DFT results

* zinc ultraphosphate (ZnP4O11) in P21/c, #14: r²SCAN magnetization M 0.00 μB per atom